Compound & Case & Theory & Remark & Parent-crystal energy at the film's strain, referenced to the bulk monoclinic P21/c phase at zero strain [meV per cation] \\
\hline
freestanding Hf0.5Zr0.5O2 membrane with (110) faces and 8 cation layers, derived from the polar oIII polymorph (Pca2_1) & bare slab strained biaxially to -3%, with c as the polar axis and Hf planes alternating with Zr planes & HSE06 on r2SCAN+rVV10 geometries & not checked against measurements & 156.6 \\
isolated slab with 8 metal-atom layers built from bulk P42/nmc ZrO2 in the (100) orientation & orientation referred to a 3.6 Å × 3.6 Å × 5.2 Å cell, in-plane strain εxx = εyy = +1.5%, uncovered faces & PBEsol on r2SCAN+rVV10 geometries & not checked against measurements & 98.0 \\
isolated slab with 6 metal-atom layers built from bulk P42/nmc HfO2 in the (001) orientation & symmetry-constrained bare slab at +3% biaxial strain, indexed to a 3.6 × 3.6 × 5.2 Å cell & r2SCAN+rVV10 & not checked against measurements & 239.7 \\